Computed values

HSE12s predicts that Rb3O4F in I4/mmm, No. 139 has a mean density of states in a window of roughly ±0.2 eV centred on EF of 1.317 states/eV per atom.
PBEsol gives a (001) thin film of La3Ga2Ge4 (about 8 Å thick (on the ordered crystal's own axes), with Zn for the outermost Ga) a mean density of states in a window of roughly ±0.2 eV centred on EF of 0.427 states/eV per atom.
r2SCAN gives TaNi5 in C2/m, No. 12 a mean density of states in a window of roughly ±0.2 eV centred on EF of 0.782 states/eV per atom.
HSE06 predicts that the (110) facet of CuAl5 in Pmmm, No. 47 (9.0 Å film) (remark: doubtful) has a mean density of states in a window of roughly ±0.2 eV centred on EF of 0.360 states/eV per atom.
PBEsol predicts that the (001) facet of Ta2Cr in I4/mmm, No. 139 (9.7 Å film) has a mean density of states in a window of roughly ±0.2 eV centred on EF of 0.830 states/eV per atom.
PBEsol predicts that a (001) thin film of SrPtIn (about 14 Å thick (on the ordered crystal's own axes), with Cu for the outermost Pt) has a mean density of states in a window of roughly ±0.2 eV centred on EF of 0.556 states/eV per atom.
r2SCAN+rVV10 predicts that the (010) facet of La2AgSi in P21/m, No. 11 (8.8 Å film) has a mean density of states in a window of roughly ±0.2 eV centred on EF of 0.912 states/eV per atom.
r2SCAN+SOC predicts that the (100) facet of La2AlSi in P21/m, No. 11 (11.7 Å film) has a mean density of states in a window of roughly ±0.2 eV centred on EF of 1.128 states/eV per atom.
WC gives the (001) surface of HfIn2 in I41/amd (6.7 Å film) a mean density of states in a window of roughly ±0.2 eV centred on EF of 0.559 states/eV per atom.
HSE12 predicts that the (110) facet of Ca3Pd2Au in P4/mmm, No. 123 (9.9 Å film) (remark: doubtful) has a mean density of states in a window of roughly ±0.2 eV centred on EF of 0.224 states/eV per atom.
HSE06 predicts that the (110) surface of Hf2MoPd in P4/mmm (7.0 Å film) has a mean density of states in a window of roughly ±0.2 eV centred on EF of 0.619 states/eV per atom.
r2SCAN+SOC gives the (001) facet of La4Y4Sc in I4/mmm, No. 139 (10.1 Å film) a mean density of states in a window of roughly ±0.2 eV centred on EF of 1.711 states/eV per atom.